r2SCAN gives a SbAlTe$_{3}$(010) slab (No. 11) (4.0 Å film) a γ$_{surf}$ of 0.12 J/m2.